First-principles data

r2SCAN+U+rVV10 shifted to the HSE06 gap run on K₂Ni(CO₃)₂·4H₂O in P2₁/c, monoclinic finished: E_onset (direct absorption, α = 1/μm) = 6.24 eV, theoretical onset–gap separation (E_onset − E_gap) = 0.42 eV, E_onset (direct absorption, α = 10/μm) = 6.31 eV, linear absorption coefficient (direct transitions, 589 nm) = 0.00 per μm, ideal solar cell efficiency for a 0.5 μm thick absorber with direct absorption only = 0.0 %
r2SCAN shifted to the HSE06 gap run on LiCuF₃ in Cc, monoclinic finished: E_onset (direct absorption, α = 1/μm) = 4.72 eV, theoretical onset–gap separation (E_onset − E_gap) = 0.03 eV, E_onset (direct absorption, α = 10/μm) = 4.72 eV, linear absorption coefficient (direct transitions, 589 nm) = 0.00 per μm, ideal solar cell efficiency for a 0.5 μm thick absorber with direct absorption only = 0.0 %
r2SCAN shifted to the HSE06 gap with spin–orbit coupling run on YBi2ScO6 in R3 finished: E_onset (direct absorption, α = 1/μm) = 3.88 eV, theoretical onset–gap separation (E_onset − E_gap) = 0.09 eV, E_onset (direct absorption, α = 10/μm) = 3.99 eV, linear absorption coefficient (direct transitions, 589 nm) = 0.00 per μm, ideal solar cell efficiency for a 0.5 μm thick absorber with direct absorption only = 0.1 %
r2SCAN shifted to the HSE06 gap run on Sr₂InPuO₆ in P2₁/c, monoclinic finished: E_onset (direct absorption, α = 1/μm) = 3.44 eV, theoretical onset–gap separation (E_onset − E_gap) = 0.60 eV, E_onset (direct absorption, α = 10/μm) = 5.04 eV, linear absorption coefficient (direct transitions, 589 nm) = 0.00 per μm, ideal solar cell efficiency for a 0.5 μm thick absorber with direct absorption only = 2.9 %
r2SCAN+rVV10 shifted to the HSE06 gap run on C15H17N3O2 in P21 finished: E_onset (direct absorption, α = 1/μm) = 4.34 eV, theoretical onset–gap separation (E_onset − E_gap) = 0.04 eV, E_onset (direct absorption, α = 10/μm) = 4.45 eV, linear absorption coefficient (direct transitions, 589 nm) = 0.00 per μm, ideal solar cell efficiency for a 0.5 μm thick absorber with direct absorption only = 0.0 %
r2SCAN+rVV10 shifted to the HSE06 gap run on PdCr(NH₃)₄O₄ in I4₁/amd, tetragonal finished: E_onset (direct absorption, α = 1/μm) = 4.09 eV, theoretical onset–gap separation (E_onset − E_gap) = 0.05 eV, E_onset (direct absorption, α = 10/μm) = 4.51 eV, linear absorption coefficient (direct transitions, 589 nm) = 0.00 per μm, ideal solar cell efficiency for a 0.5 μm thick absorber with direct absorption only = 0.0 %
r2SCAN shifted to the HSE06 gap run on Cd₅(BO₃)₃Cl in Cm, monoclinic finished: E_onset (direct absorption, α = 1/μm) = 4.60 eV, theoretical onset–gap separation (E_onset − E_gap) = 1.08 eV, E_onset (direct absorption, α = 10/μm) = 5.61 eV, linear absorption coefficient (direct transitions, 589 nm) = 0.00 per μm, ideal solar cell efficiency for a 0.5 μm thick absorber with direct absorption only = 0.0 %
r2SCAN shifted to the HSE06 gap run on SrHf(PO₄)₂ in C2/m, monoclinic finished: E_onset (direct absorption, α = 1/μm) = 6.76 eV, theoretical onset–gap separation (E_onset − E_gap) = 0.13 eV, E_onset (direct absorption, α = 10/μm) = 7.37 eV, linear absorption coefficient (direct transitions, 589 nm) = 0.00 per μm, ideal solar cell efficiency for a 0.5 μm thick absorber with direct absorption only = 0.0 %